Computed values

Formula	Space group	Case	Functional	Remark	Result
ordered Hg$_{0.5}$Zn$_{0.5}$S	R3m, No. 160	neutral missing Hg atom, periodic cell with 28 atoms	DFT-r2SCAN	doubtful: the moment doesn't fit the electron count, so bands are partly filled on this k-mesh	total spin magnetic moment of the cell 0.591 μB; max. atomic spin moment m$_s$ 0.053 μB
NaZnP	P4/nmm, No. 129	neutral missing P atom, periodic cell with 24 atoms	HSEsol	doubtful	total spin magnetic moment of the cell 0.000 μB; max. atomic spin moment m$_s$ 0.000 μB
ScGa$_2$AlO$_6$	Cm, No. 8	neutral missing Ga atom (site 2 of 2), periodic cell with 30 atoms	DFT-PBE	-	total spin magnetic moment of the cell 3 μB; max. atomic spin moment m$_s$ 0.523 μB
Sc$_2$In$_3$AlN$_6$	Pm, No. 6	neutral missing Sc atom (site 1 of 2), periodic cell with 24 atoms	mBJ	-	total spin magnetic moment of the cell 3 μB; max. atomic spin moment m$_s$ 0.508 μB
HfZrBr8	P2	neutral Br vacancy (site 4 of 4), 30-atom cell	PBE+D3(BJ)	-	total spin magnetic moment of the cell 1 μB; max. atomic spin moment m$_s$ 0.260 μB
ordered Sn$_{0.5}$Si$_{0.5}$O$_2$	P-42$_1$m, No. 113	Nb on the Sn site, substituted fraction x = 1/4	WC	-	total spin magnetic moment of the cell 1 μB; max. atomic spin moment m$_s$ 0.758 μB
ordered In$_{0.75}$Ga$_{0.25}$As	P-43m, No. 215	neutral In-on-As antisite, periodic cell with 32 atoms	PBE+D3	doubtful: the moment doesn't fit the electron count, so bands are partly filled on this k-mesh	total spin magnetic moment of the cell 0.820 μB; max. atomic spin moment m$_s$ 0.234 μB
PbTi$_3$O$_8$	Cmmm, No. 65	neutral missing Ti atom (site 1 of 2), periodic cell with 24 atoms	DFT-r2SCAN	-	total spin magnetic moment of the cell 4 μB; max. atomic spin moment m$_s$ 0.766 μB
ScNbO$_4$ (scandium niobate)	Pmc2$_1$, No. 26	Zr on the Nb site, substituted fraction x = 1/4	DFT-PBE	-	total spin magnetic moment of the cell 0.999 μB; max. atomic spin moment m$_s$ 0.149 μB
trirutile-type magnesium tantalate	-	Ir on the Ta site, substituted fraction x = 1/8	DFT-PBE	-	total spin magnetic moment of the cell 2 μB; max. atomic spin moment m$_s$ 1.102 μB
ordered Sn$_{0.5}$Ge$_{0.25}$Si$_{0.25}$O$_2$	Cmm2, No. 35	neutral missing Sn atom (site 2 of 2), periodic cell with 24 atoms	DFT-PBEsol	-	total spin magnetic moment of the cell 3.966 μB; max. atomic spin moment m$_s$ 0.526 μB
Ge$_5$Si	P6$_3$mc, No. 186	neutral missing Ge atom (site 2 of 5), periodic cell with 36 atoms	DFT (LDA)	doubtful: the moment doesn't fit the electron count, so bands are partly filled on this k-mesh	total spin magnetic moment of the cell 0.595 μB; max. atomic spin moment m$_s$ 0.237 μB
Ga4SeS3	P3m1	Si substituting for Ga (site 3 of 4), 1 in 16	PBE+D3(BJ)	doubtful	total spin magnetic moment of the cell 0.333 μB; max. atomic spin moment m$_s$ 0.025 μB
ordered Sn$_2$Si$_{0.5}$Ge$_{0.5}$N$_4$	Pm, No. 6	Al on the Sn site (site 3 of 4), 12.5% Al-doped	DFT-PBEsol	doubtful	total spin magnetic moment of the cell 0.174 μB; max. atomic spin moment m$_s$ 0.033 μB
TiCoSb (titanium cobalt antimonide)	R3m, No. 160	Fe on the Co site, ε$_{biaxial}$ = -2%, strain plane (111) in the ordered-cell basis, Fe doping level 25%	LAK	-	total spin magnetic moment of the cell 1 μB; max. atomic spin moment m$_s$ 1.665 μB
Cs$_2$PtC$_2$	P-3m1, No. 164	Cu on the Pt site, substituted fraction x = 1/6	DFT-HSE06	doubtful	total spin magnetic moment of the cell 0.000 μB; max. atomic spin moment m$_s$ 0.000 μB
ordered Hf$_{0.5}$Ti$_{0.5}$O$_2$	I-4m2, No. 119	Bi on the Ti site, substituted fraction x = 1/5	DFT-PBE	-	total spin magnetic moment of the cell 0.999 μB; max. atomic spin moment m$_s$ 0.174 μB
InGaP2	Pm	neutral In vacancy (site 2 of 3), 24-atom cell	TPSS	doubtful	total spin magnetic moment of the cell 0.259 μB; max. atomic spin moment m$_s$ 0.097 μB
fcc cobalt	-	Sn at a substitutional site, substituted fraction x = 1/27	DFT-PBE	doubtful	total spin magnetic moment of the cell 40.9 μB
AlInGa2O6	R3	Hg substituting for Al, 1 in 4	DFT-PBE	-	total spin magnetic moment of the cell 0.999 μB; max. atomic spin moment m$_s$ 0.176 μB
Mg$_3$H$_4$O$_5$	P-3m1, No. 164	Sb on the Mg site (site 1 of 2), substituted fraction x = 1/12	DFT-PBEsol	-	total spin magnetic moment of the cell 1 μB; max. atomic spin moment m$_s$ 0.734 μB
Zn$_3$In$_2$S$_6$	P3m1, No. 156	Al on the Zn site (site 3 of 3), substituted fraction x = 1/9	rev-vdW-DF2	doubtful	total spin magnetic moment of the cell 0.151 μB; max. atomic spin moment m$_s$ 0.011 μB
ZrSiC2	P3m1	B substituting for C (site 2 of 6), 1 in 24	DFT-r2SCAN	-	total spin magnetic moment of the cell 0.994 μB; max. atomic spin moment m$_s$ 0.184 μB
LaGaSc$_2$O$_6$	R3, No. 146	neutral missing Sc atom (site 2 of 2), periodic cell with 40 atoms	DFT-r2SCAN	-	total spin magnetic moment of the cell 3 μB; max. atomic spin moment m$_s$ 0.372 μB
rhombohedral chromium sesquisulfide	R-3, No. 148	P on the S site, substituted fraction x = 1/18	DFT-r2SCAN	-	total spin magnetic moment of the cell 1.004 μB; max. atomic spin moment m$_s$ 2.947 μB
HfSn$_3$O$_8$	C222, No. 21	neutral missing Sn atom (site 1 of 2), periodic cell with 36 atoms	r²SCAN+rVV10	-	total spin magnetic moment of the cell 4 μB; max. atomic spin moment m$_s$ 0.757 μB
ordered Mo$_{0.5}$W$_{0.5}$Se$_2$	P-3m1, No. 164	Sb on the Mo site, 16.7% Sb-doped	optB86b-vdW	doubtful	total spin magnetic moment of the cell 0.359 μB; max. atomic spin moment m$_s$ 0.131 μB
ordered In$_{0.25}$Ga$_{0.75}$N	Pc, No. 7	C on the N site (site 4 of 4), 6.25% C-doped	DFT-PBE	doubtful	total spin magnetic moment of the cell 0.386 μB; max. atomic spin moment m$_s$ 0.075 μB
K2PtCl4	P4/mmm	Sb substituting for Pt, 1 in 4	DFT (LDA)	-	total spin magnetic moment of the cell 1 μB; max. atomic spin moment m$_s$ 0.294 μB
cesium hexaiodostannate double perovskite	-	Te on the I site, substituted fraction x = 1/24	DFT-PBE	doubtful: the moment doesn't fit the electron count, so bands are partly filled on this k-mesh	total spin magnetic moment of the cell 1.25 μB; max. atomic spin moment m$_s$ 0.488 μB
ScIn$_3$Al$_2$N$_6$	P3m1, No. 156	O on the N site (next to 3 Al and 1 In), substituted fraction x = 1/24	DFT-PBE	doubtful: the moment doesn't fit the electron count, so bands are partly filled on this k-mesh	total spin magnetic moment of the cell 0.546 μB; max. atomic spin moment m$_s$ 0.014 μB
TiSiC$_2$	P3m1, No. 156	neutral missing C atom (site 2 of 6), periodic cell with 36 atoms	DFT-r2SCAN	-	total spin magnetic moment of the cell 1.999 μB; max. atomic spin moment m$_s$ 0.286 μB